crystal, symmetry, method, result
orthorhombic LaY2In2, Cmcm, r²SCAN, indium 5s occupation number per atom 1.2; In 5s-band center vs. E_F (occupied states) -5.55 eV; indium 5p occupation number per atom 2.2; In 5p-band center vs. E_F (occupied states) -1.74 eV
orthorhombic Rb2MnFeSe4, Fddd, r2SCAN+rVV10, largest sphere-integrated spin magnetisation 3.46 μB
tetragonal Sr4PbSe5, I4/m, r2SCAN+rVV10, electron band mass 0.26 m0
orthorhombic Sc4O4S3, Amm2, r²SCAN, hydrostatic pressure coefficient of the energy gap 9.6 meV/GPa; theoretical volumetric deformation potential of the energy gap -1.12 eV; theoretical a_V (lowest direct gap) -0.94 eV; bulk modulus under hydrostatic loading 117 GPa
tetragonal RhZnAl4, I4_1/amd, r²SCAN, CIELAB lightness 76; a* 15; CIELAB b* 6; metric chroma C*_ab 16
orthorhombic MnGaAlO4, Cmcm, r2SCAN+U, E_above_hull 106 meV per atom; density 4.54 g/cc
orthorhombic Y11Pd4Al9, Cmmm, r²SCAN, yttrium 4d occupation number per atom 2.1; Y 4d-band center vs. E_F (occupied states) -2.12 eV; palladium 4d occupation number per atom 9.2; Pd 4d-band center vs. E_F (occupied states) -3.78 eV; aluminum 3p occupation number per atom 2.3; Al 3p-band center vs. E_F (occupied states) -2.08 eV
TlSr2Nb3O10, P4/mmm, r²SCAN, electron band mass 0.45 m0
C10H17NO5S, P-1, r2SCAN+rVV10, theoretical band-gap energy 5.06 eV
trigonal Cs3BaCd2Cl9, P-3m1, r2SCAN+rVV10, cesium 5p occupation number per atom 6.0; centroid of the occupied Cs 5p PDOS (E_VBM = 0) -6.09 eV; barium 5p occupation number per atom 6.0; centroid of the occupied Ba 5p PDOS (E_VBM = 0) -10.32 eV; cadmium 4d occupation number per atom 10; centroid of the occupied Cd 4d PDOS (E_VBM = 0) -6.39 eV
La2Pt3, Cmce, r²SCAN, shortest Pt–Pt distance 2.73 Å; distance between the nearest lanthanum and platinum atoms 3.01 Å
tetragonal Mg4NiAu3, P4/mmm, r²SCAN, absorptive part of the interband relative permittivity at 0.5 eV 71; absorptive part of the interband relative permittivity at 0.75 eV 53; absorptive part of the interband relative permittivity at 1 eV 38; absorptive part of the interband relative permittivity at 1.25 eV 26; absorptive part of the interband relative permittivity at 1.5 eV 24; absorptive part of the interband relative permittivity at 2 eV 17
Tl3CeSb2Te6, C2/m, r2SCAN+rVV10, volume 34.6 Å^3/atom
orthorhombic ScMgIn2, Cmcm, r²SCAN, average Bader charge of Sc 1.33 e; average Bader charge of Mg 1.44 e; average Bader charge of In -1.38 e
TlCaSBr, R3m, r2SCAN+rVV10 shifted to the HSE06 gap, "E_onset (direct absorption, α = 1/μm) 3.83 eV; theoretical absorption onset relative to the band gap 0.76 eV; E_onset (direct absorption, α = 10/μm) 3.95 eV; optical absorption coefficient for vertical transitions at a wavelength of 589 nm 0.00 per μm; theoretical maximum power conversion efficiency of a 0.5 μm thick solar cell from direct absorption 0.4 %"
orthorhombic YSc2RhIn3Ge2, Amm2, r²SCAN, elastic constant C11 155 GPa; elastic constant C12 63.6 GPa; elastic constant C13 64.9 GPa; elastic constant C22 168 GPa; elastic constant C23 57.0 GPa; elastic constant C33 160 GPa
monoclinic Cu2ZrTeSeS, C2/m, r2SCAN with spin–orbit coupling, VB spin splitting 0.00 meV; linear-in-k valence-band spin-splitting parameter 0.00 eV Å; spin-orbit-induced spin splitting in the conduction band 0.00 meV; spin-splitting coefficient α_CB 0.00 eV Å
monoclinic Ag5SbO5, C2/m, r²SCAN, hole effective mass along [010] 3.8 m0; m* of holes at 17° from the c-axis 4.7 m0; hole mass 17° off the bc-plane normal 10 m0
tetragonal La3Nb2N6, I4/mmm, r²SCAN, real relative permittivity (n² − k²) at 633 nm 8.7; imaginary dielectric function ε_2(633 nm) 1.5
YGa4Al, Pmma, r²SCAN, real relative permittivity (n² − k²) at 633 nm -26; imaginary dielectric function ε_2(633 nm) 39
orthorhombic VPd11, Cmmm, r²SCAN, volume 14.7 Å^3/atom
monoclinic TlBiHg2Br4, Cm, r2SCAN+rVV10, E_above_hull 97 meV per atom; atomization energy per atom 2.11 eV per atom; density 7.11 g/cc; DFT+SOC formation energy -0.492 eV per atom
monoclinic Co3Ni2Ir4, C2/m, r²SCAN, theoretical band-gap energy 0.00 eV
rhombohedral PbHg2TeO6, R-3, r²SCAN, electron eff. mass (ab plane) 0.39 m0; electron effective mass m_e* along the c direction 0.88 m0
C7H11Cl3O, P-1, r2SCAN+rVV10, E_f -0.27 eV per atom
Cs3NaZn2Cl8, P-3m1, r2SCAN+rVV10, mean Bader atomic volume of cesium 38.4 Å^3; mean Bader atomic volume of sodium 8.8 Å^3; mean Bader atomic volume of zinc 12.4 Å^3; mean Bader atomic volume of chlorine 34.6 Å^3
MgZr4C2Bi, P-6m2, r²SCAN, absorptive part of the interband relative permittivity at 0.5 eV 54; absorptive part of the interband relative permittivity at 0.75 eV 36; absorptive part of the interband relative permittivity at 1 eV 29; absorptive part of the interband relative permittivity at 1.25 eV 28; absorptive part of the interband relative permittivity at 1.5 eV 19; absorptive part of the interband relative permittivity at 2 eV 15
KZnP, P63/mmc, r²SCAN, modulus of elasticity in shear 30.4 GPa; modulus of elasticity 73.4 GPa; Poisson's ratio 0.21; density 3.10 g/cc; bulk modulus under hydrostatic loading 37.2 GPa; Ranganathan–Ostoja-Starzewski anisotropy index 1.3
hexagonal InNb6Te3Se5, P-6, r²SCAN, mean Bader atomic volume of indium 26.6 Å^3; mean Bader atomic volume of niobium 15.2 Å^3; mean Bader atomic volume of tellurium 30.1 Å^3; mean Bader atomic volume of selenium 24.1 Å^3
monoclinic Na2Pb3Br8, C2/m, r2SCAN+rVV10, ratio of bulk modulus to shear modulus 3.24; speed of sound (longitudinal) 2.32 km s⁻¹; transverse speed of sound 1.09 km s⁻¹; Debye sound velocity v_D 1.22 km s⁻¹; Debye temperature (Θ_D) 113 K; minimum lattice thermal conductivity 0.24 W/m·K
triclinic AgV2O6, P-1, r²SCAN, modulus of elasticity in shear 45.7 GPa; modulus of elasticity 119 GPa; Poisson's ratio 0.30; density 4.87 g/cc; bulk modulus under hydrostatic loading 84.4 GPa; Ranganathan–Ostoja-Starzewski anisotropy index 1.4
triclinic C12H22N4O10, P-1, r2SCAN+rVV10 shifted to the HSE06 gap, n_∞ 1.61; clamped-ion dielectric permittivity ε(∞) 2.59; n at 589 nm 1.63; Δn(λ → ∞) 0.156; birefringence value (Δn) at λ = 589 nm 0.165; Abbe value 52